InGaZnO4 (amorphous, low density, 5.53 g/cm³), Ga atom (bonded to 4 O; 3.32 Å from the defect) at interstitial H (charge +1; as a hydroxyl; nearest metals Ga at 2.5 Å, In at 2.7 Å, In at 2.7 Å, In at 2.8 Å and Zn at 3.1 Å)
functional: r2SCAN
remark: such values missed their lab check; a learned potential made the glass; the sign means little, as η is near 1
⁷¹Ga quadrupolar coupling constant C_Q: 16.4 MHz
electric field gradient asymmetry parameter: 0.95